Computed values

Formula, Symmetry, Case, Theory, Remark, Result, experiment
formation of GeCl3 and HCl from GeCl4 and a free H atom via gas-phase abstraction, -, -, ωB97X-D3(BJ), -, "reaction entropy ΔS_r (298 K, 1 bar) 59.7 J/(mol K); zero-point energy correction to the reaction enthalpy 12.6 kJ mol⁻¹", -
Cu(110) surface, Fm-3m, unreconstructed, r2SCAN+rVV10 on rescaled PBEsol geometries, not checked against measurements, γ_surf 2.09 J/m2, Cu (Fm-3m): mean surface energy = 1.67 J/m²
amorphous TiO2 with 4.1 OH per nm², -, "HfCl4 adsorbed on a full inhibitor layer of butanethiol (bound by BuSH + OH* → C4H9S* + H2O; 2.7 per nm²), less one molecule per cell,, 1.46 nm² cell", r2SCAN+rVV10, not checked against measurements; one patch of a glass that a learned potential made, E_ads of the molecule (negative = bound) -2.03 eV, -
Ga2O3 (amorphous), -, "O atom (bonded to 3 Ga; 4.00 Å from the defect) at an O vacancy holding two H (charge +2; as one H on metal and a hydroxyl; the missing O was bonded to 4 Ga; nearest metals Ga at 1.8 Å, Ga at 2.1 Å, Ga at 2.2 Å, Ga at 2.4 Å and Ga at 3.3 Å)", DFT (r2SCAN), "not checked against measurements; a learned potential made the glass; without the cell's charged background, about 0.2 eV higher per unit of positive charge; with the core hole its sign may differ", "O 1s XPS binding energy shift (initial-state approximation) referenced to the mean of all O sites in the defect-free film 0.37 eV; O 1s BE shift (initial state only, same atom, defective minus pristine) -0.01 eV", -
"Ru (0001), bare", -, "reaction HBpin → B(pin)* + H* (HBpin = pinacolborane), 1.01 nm² cell, gas at 10 Pa", transition-state theory on r2SCAN+rVV10, this method missed its lab check on sticking probabilities; a higher saddle may lie on the way; assumes that the H is carried off, "log10 of the site-normalized net reaction rate in s⁻¹ at 150 °C, with competing channels neglected 4.4; log10 of the site-normalized net reaction rate in s⁻¹ at 250 °C, with competing channels neglected 4.3; log10 of the site-normalized net reaction rate in s⁻¹ at 350 °C, with competing channels neglected 4.3; log10 of the site-normalized net reaction rate in s⁻¹ at 450 °C, with competing channels neglected 4.2", -
Si2H6 on Mo(321), -, -, detailed balance with unit sticking on optB88-vdW//rev-vdW-DF2, "the same calculation in rev-vdW-DF2 missed its lab check on binding energies; some starts fell apart, so it may be short-lived", log10 of the desorption rate constant in s⁻¹ at 200 °C -10.5; log10 of the desorption rate constant in s⁻¹ at 300 °C -5.7; log10 of the desorption rate constant in s⁻¹ at 400 °C -2.4, -
"bare, unpassivated (001) surface of the monoclinic polymorph of HfO2", -, "surface Hf atom (bonded to 4 O, and to O of the adsorbate; 0.8 Å below the adsorbate-free surface's top heavy atom) beside intact adsorbed acetylacetone (enol), coverage 0.95 per nm²", HSE06 ΔSCF on r2SCAN+rVV10 geometries, "its lab check passed, but had no case like this; the surface is metastable, as it has a lower form; at best metastable, as a reacted form is lower; a bond of the surface opens; less sure for a transition metal in a compound", XPS chemical shift of Hf 4f7/2 from the substrate component -0.23 eV, -
α-cristobalite SiO2(101) surface with 2.4 OSi(CH3)3 and 2.4 OH groups per nm², -, "F atom (bonded to Si of the surface; one of 2 alike) of reacted ClF3 (split into CH3Cl (with CH3 from the slab, with no bond to the surface), CH3F (with CH3 from the slab, with no bond to the surface) and 2 × F (on Si)), coverage 0.61 per nm²", HSE06 ΔSCF on r2SCAN+rVV10 geometries, not checked against measurements; one of several forms of this termination; other products may be lower, ΔBE(F 1s) relative to the site-averaged value for F bonded to Cl in gas-phase ClF3 -2.22 eV, -
amorphous indium gallium zinc oxide with an atomic ratio of In:Ga:Zn = 3:1:2, -, "Ga atom (neighbours O at 1.87, 1.92, 1.93, 1.95 and 2.00 Å; nearest metal In at 2.97 Å), defect-free, quenched sample 6", r2SCAN ΔSCF, not checked against measurements; a learned potential made the glass, Ga 2p binding energy relative to the average for gallium in the defect-free film -0.09 eV, -
InGaZnO4 quenched into the amorphous state at 3 K ps⁻¹, -, "In atom (bonded to 6 O at 2.14 to 2.29 Å), defect-free, quenched sample 8", r2SCAN with semicore states, "such values missed their lab check, which had only other elements; a learned potential made the glass", quadrupole coupling constant C_Q of ¹¹⁵In 148 MHz, -
nitrogen substituting for oxygen in amorphous indium gallium zinc oxide (In:Ga:Zn = 10:1:1), -, -, DFT (r2SCAN), "a learned potential made the glass; not checked against measurements, and a related check on crystals missed; the sites that gave a value needn't be typical", "site-to-site standard deviation of the oxygen vacancy filling energy (from ½N2, charge 0 → -1, E_F at the conduction band minimum) 0.51 eV; site-to-site standard deviation of the oxygen vacancy filling energy (from ½N2, charge +2 → -1, E_F at the conduction band minimum) 0.67 eV", -
2H-WSe2 (P63/mmc) substitutionally doped with vanadium to 5.0×10²⁰ cm⁻³ (3.12% of the tungsten sites), -, "bulk layered crystal, periodic array of neutral dopants, at the undoped r2SCAN+rVV10 lattice, no spin-orbit coupling", TASK on r2SCAN+rVV10 geometries, not checked against measurements, free-hole count per dopant 1, -